Simulation summary

## Pt2Cu (Cmcm)
r²SCAN results
average net Bader charge per Pt atom: -0.22 e
average net Bader charge per Cu atom: 0.44 e

## PrBO$_3$ (Pnma, orthorhombic)
r²SCAN results
average net Bader charge per Pr atom: 2.32 e
average net Bader charge per B atom: 2.40 e
average net Bader charge per O atom: -1.57 e

## In$_2$AgBa (R$\bar{3}$m, rhombohedral)
r²SCAN results
average net Bader charge per Ba atom: 1.25 e
average net Bader charge per Ag atom: -0.56 e
average net Bader charge per In atom: -0.35 e

## Pd$_2$NiAs$_2$ (Ibam, orthorhombic)
r²SCAN results
average net Bader charge per Ni atom: 0.06 e
average net Bader charge per Pd atom: -0.07 e
average net Bader charge per As atom: 0.04 e

## Sc6AsSe2S3 (C2/m)
r²SCAN results
average net Bader charge per Sc atom: 1.62 e
average net Bader charge per As atom: -1.82 e
average net Bader charge per Se atom: -1.44 e
average net Bader charge per S atom: -1.68 e

## Ga$_2$RuNiY (I$\bar{4}$m2, tetragonal)
r²SCAN results
average net Bader charge per Y atom: 1.78 e
average net Bader charge per Ni atom: -0.46 e
average net Bader charge per Ru atom: -0.87 e
average net Bader charge per Ga atom: -0.23 e

## Ta$_3$S$_2$ (I4/mmm, tetragonal)
r2SCAN+rVV10 results
average net Bader charge per Ta atom: 0.76 e
average net Bader charge per S atom: -1.14 e

## NpGaTlBr$_6$ (P4$_2$nm, tetragonal)
r2SCAN+U results
average net Bader charge per Tl atom: 0.73 e
average net Bader charge per Ga atom: 0.72 e
average net Bader charge per Np atom: 2.17 e
average net Bader charge per Br atom: -0.60 e